Simulation summary

bare Cu(100) substrate, ordered monolayer of the thiol C4H10S (R-SH → RS* + ½ H2, R = butyl), 4.51 molecules per nm², 2 per cell
functional: rev-vdW-DF2
remark: this kind of calculation missed its lab check; without the metal adatoms that real thiolates bind
monolayer thickness d between the uppermost atoms of the uncoated substrate and of the molecules, neglecting H: 6.0 Å

bare Ru(0001) substrate, ordered monolayer of the thiol C12H10S (R-SH → RS* + ½ H2, R = biphenyl-4-yl), 3.97 molecules per nm², 2 per cell
functional: rev-vdW-DF2
remark: this kind of calculation missed its lab check
monolayer thickness d between the uppermost atoms of the uncoated substrate and of the molecules, neglecting H: 9.9 Å

bare m-HfO2(-111) surface, ordered monolayer of the carboxylic acid C12H22O2 (R-COOH → RCOO* + H*, R = undec-10-enyl, H* on a surface anion), 2.29 molecules per nm², 1 per cell
functional: rev-vdW-DF2
remark: this kind of calculation missed its lab check
monolayer thickness d between the uppermost atoms of the uncoated substrate and of the molecules, neglecting H: 6.8 Å

bare α-Al2O3(0001), ordered monolayer of the thiol C11H22S (R-SH → RS* + H*, R = undec-10-enyl, H* on a surface anion), 2.56 molecules per nm², 1 per cell
functional: rev-vdW-DF2
remark: this kind of calculation missed its lab check
monolayer thickness d between the uppermost atoms of the uncoated substrate and of the molecules, neglecting H: 8.6 Å

H–Si(111) (one H on each surface Si), ordered monolayer of the alkene C6H12 (Si-H* + R-CH=CH2 → Si-CH2CH2R*, R = butyl), 3.91 molecules per nm², 2 per cell
functional: rev-vdW-DF2
remark: this kind of calculation missed its lab check
monolayer thickness d between the uppermost atoms of the uncoated substrate and of the molecules, neglecting H: 7.1 Å

bare Co(0001) substrate, ordered monolayer of the phosphonic acid C8H19O3P (R-PO(OH)2 → RPO3* + H2, R = octyl), 4.76 molecules per nm², 1 per cell
functional: rev-vdW-DF2
remark: this kind of calculation missed its lab check
monolayer thickness d between the uppermost atoms of the uncoated substrate and of the molecules, neglecting H: 10.9 Å

bare Mo(110) substrate, ordered monolayer of the phosphonic acid C4H11O3P (R-PO(OH)2 → RPO3* + H2, R = butyl), 4.77 molecules per nm², 1 per cell
functional: rev-vdW-DF2
remark: this kind of calculation missed its lab check
monolayer thickness d between the uppermost atoms of the uncoated substrate and of the molecules, neglecting H: 7.2 Å

bare W(110) substrate, ordered monolayer of the carboxylic acid C13H26O2 (R-COOH → RCOO* + ½ H2, R = dodecyl), 4.72 molecules per nm², 1 per cell
functional: rev-vdW-DF2
remark: this kind of calculation missed its lab check
monolayer thickness d between the uppermost atoms of the uncoated substrate and of the molecules, neglecting H: 15.9 Å

clean TiO2 anatase (101), ordered monolayer of the sulfonic acid C6H6O3S (R-SO3H → RSO3* + H*, R = phenyl, H* on a surface anion), 2.58 molecules per nm², 1 per cell
functional: rev-vdW-DF2
remark: this kind of calculation missed its lab check
monolayer thickness d between the uppermost atoms of the uncoated substrate and of the molecules, neglecting H: 5.5 Å

β-Si3N4(0001) with surface densities of 6.0 nm⁻² for OH and 6.0 nm⁻² for NH, ordered monolayer of the silanetriol C18H40O3Si (O-H* + R-Si(OH)3 → O-Si(OH)2R* + H2O, R = octadecyl), 4 molecules per nm², 2 per cell
functional: rev-vdW-DF2
remark: this kind of calculation missed its lab check; the silanes aren't cross-linked
monolayer thickness d between the uppermost atoms of the uncoated substrate and of the molecules, neglecting H: 18.7 Å

bare Cu2O(111), ordered monolayer of the thiol C10H5F17S (R-SH → RS* + H*, R = 1H,1H,2H,2H-perfluorodecyl, H* on a surface anion), 3.23 molecules per nm², 1 per cell
functional: rev-vdW-DF2
remark: this kind of calculation missed its lab check; a non-stoichiometric surface may be more stable; includes a rearrangement of the surface
monolayer thickness d between the uppermost atoms of the uncoated substrate and of the molecules, neglecting H: 12.4 Å

bare Ag(111) substrate, ordered monolayer of the thiol C12H26S (R-SH → RS* + ½ H2, R = dodecyl), 5.56 molecules per nm², 2 per cell
functional: rev-vdW-DF2
remark: this kind of calculation missed its lab check; without the metal adatoms that real thiolates bind
monolayer thickness d between the uppermost atoms of the uncoated substrate and of the molecules, neglecting H: 16.8 Å

bare Au(111) substrate, ordered monolayer of the alkyne C20H38 (R-C≡CH → RCC* + ½ H2, R = octadecyl), 4.58 molecules per nm², 1 per cell
functional: rev-vdW-DF2
remark: this kind of calculation missed its lab check; without the herringbone reconstruction
monolayer thickness d between the uppermost atoms of the uncoated substrate and of the molecules, neglecting H: 20.3 Å

bare m-WO3(001) surface, ordered monolayer of the thiol C12H26S (R-SH → RS* + H*, R = dodecyl, H* on a surface anion), 1.84 molecules per nm², 1 per cell
functional: rev-vdW-DF2
remark: this kind of calculation missed its lab check; protons moved, so the layer isn't quite the equation's product
monolayer thickness d between the uppermost atoms of the uncoated substrate and of the molecules, neglecting H: 5.7 Å

α-quartz SiO2(0001) with 9.7 geminal silanols per nm², ordered monolayer of the silanetriol C11H26O3Si (O-H* + R-Si(OH)3 → O-Si(OH)2R* + H2O, R = undecyl), 3.25 molecules per nm², 2 per cell
functional: rev-vdW-DF2
remark: this kind of calculation missed its lab check; the silanes aren't cross-linked; includes a rearrangement of the surface
monolayer thickness d between the uppermost atoms of the uncoated substrate and of the molecules, neglecting H: 10.5 Å